Computed values

| Crystal | Space group | System | Theory | Remark | Result | lab value |
|---|---|---|---|---|---|---|
| Ti₂VCN₂ | No. 156 | - | SevenNet-l3i5 (machine-learned potential) | - | bulk elastic modulus 306 GPa | - |
| famatinite Cu₃SbS₄ | - | neutral Cu-site vacancy (site 1 of 2), 32-atom host supercell, chemical potentials taken from the elemental phases | PBE | - | defect formation energy 0.74 eV | - |
| ordered In₀.₅Ga₀.₅(110) surface | No. 221 | 15.0 Å thick | PET-OMat-S (machine-learned potential) | - | surface energy σ 0.29 J m⁻² | - |
| Ga2AlAs3 | Imm2 | (100) surface, 10.2 Å film | rSCAN | doubtful: it includes the strain energy of another functional's geometry | surface energy σ 0.76 J m⁻² | - |
| ordered W₀.₅Mo₀.₅Se₂ | No. 12 | 2D form, 2-layer | vdW-DF-C09 | - | electron band mass 0.49 mₑ | - |
| SrCaPCl(110) surface | No. 123 | 6.1 Å thick | r2SCAN | - | VBM depth below vacuum 3.73 eV | - |
| HfTaSe₄ | No. 10 | 2D form, 1-layer slab | PBEsol | doubtful: it includes the strain energy of another functional's geometry | formation enthalpy -1.02 eV atom⁻¹ | - |
| MgCdZn2O4 | Amm2 | (010) surface, 11.8 Å film | MACE-MPA-0 (machine-learned potential) | - | surface energy σ 2.00 J m⁻² | - |
| GeBiSbTe4 | R3m | - | rVV10 | - | formation enthalpy -0.14 eV atom⁻¹ | - |
| Hg₃ZnSe₂S₂ | No. 6 | - | PET-MAD-S 1.6 (machine-learned potential) | - | bulk elastic modulus 53 GPa | - |
| HfSiC₂(112̄0) surface | No. 160 | 9.8 Å thick | r2SCAN | - | electron affinity 2.78 eV | - |
| NbWSi₄ | - | film with its surfaces parallel to the (010) planes, film thickness ca. 12 Å, Miller indices {001} in the underlying tetragonal lattice, As substitution at the outermost Si positions | PBEsol | - | DOS within ~0.2 eV of EF 0.396 states/eV per atom | - |
| scandium oxide(100) surface | No. 12 | 5.6 Å thick | r2SCAN | - | electron affinity 2.30 eV | - |
| Ga4PAsSb2 | Cm | - | PBEsol | - | lattice parameter a 13.63 angstrom; b 4.126 angstrom; length of lattice vector c 7.140 angstrom; crystal density 5.278 g cm⁻³; average nearest-neighbor distance ⟨dNN⟩ 2.460 angstrom; lattice parameter β (conventional cell) 100.1 deg | - |
| SnGe | P63/mmc | (11-20) surface, 9.7 Å film | PBEsol | doubtful: it includes the strain energy of another functional's geometry | surface energy σ 0.68 J m⁻² | - |
| Ti₃Pd₅ | No. 123 | - | PW91 | - | DOS within ~0.4 eV of EF 0.820 states/eV per atom | - |
| zirconium trialuminide | No. 12 | Ta replacing Zr, sublattice concentration 1/8 | r2SCAN | - | lattice parameter a 5.630 angstrom; b 5.631 angstrom; length of lattice vector c 9.033 angstrom; average bond length at the dopant site (12 nearest neighbors) 2.863 angstrom; volumetric strain based on volume per atom -1.306 % | - |
| IrCoSi₂(100) surface | No. 4 | 9.2 Å thick | PET-OMat-S+D3(BJ) (machine-learned potential) | - | surface energy σ 2.82 J m⁻² | - |
| GaB₃N₃As | No. 8 | - | r2SCAN | - | electron band mass 0.79 mₑ | - |
| zincblende indium nitride(110) surface | - | 3.5 Å thick | revTPSS | doubtful: it includes the strain energy of another functional's geometry | surface energy σ 1.21 J m⁻² | - |
| CsSnICl₂ | No. 123 | - | PBEsol | - | atomic volume 38.1 A^3/atom | - |
| hafnium diselenide | - | Bi replacing Hf in a sheet, sublattice concentration 1/12 | PBE | doubtful: the k-mesh, or the interpolation on it, may be too coarse | vacuum work function 5.69 eV | - |
| rutile (titanium dioxide) | - | (001) facet, 7.4 Å thick | PBE+U | - | theoretical E_gap 2.13 eV | bulk TiO2 (rutile, P42/mnm): band gap 3.05 eV (298 K) |
| NiZnSn2 | P-3m1 | (10-10) surface, 14.7 Å film | LDA | - | vacuum work function 4.55 eV | - |
| CoNiF₄ | No. 65 | - | PBE | - | spin polarization around the Fermi energy -47.54 %; maximum site-projected spin moment 2.512 μB | - |
| molybdenum phosphide | No. 156 | S replacing P, sublattice concentration 1/18 | r2SCAN | - | substitution energy E_sub 0.48 eV | - |
| C15 TaCo₂ | - | Pt replacing Co, sublattice concentration 1/16 | SevenNet-l3i5 (machine-learned potential) | - | substitution energy E_sub -0.33 eV | - |
| VNbMo2O10 | P4mm | - | PBE | - | lattice parameter a 6.815 angstrom; length of lattice vector c 4.428 angstrom | - |
| InGaAl₄N₆ | No. 8 | - | PBE | - | energy relative to the composition-weighted average of GaAl₂N₃ and InAl₂N₃ in their Cm forms 16.80 meV/atom | - |
| Sc₂Al | No. 194 | Ge replacing Al, sublattice concentration 1/12 | PBE | - | substitution energy E_sub -0.76 eV | - |
| CdMg₃SeTe₃ | No. 25 | Ga replacing Mg (next to 1 Se and 3 Te), sublattice concentration 1/12 | WC | doubtful | total spin magnetic moment of the cell 0.500 μB; maximum site-projected spin moment 0.127 μB | - |
| iridium ditelluride | - | film with its surfaces parallel to the (100) planes, around 10 angstroms thick, outermost tellurium swapped out for selenium | PBEsol | - | DOS within ~0.2 eV of EF 0.671 states/eV per atom | - |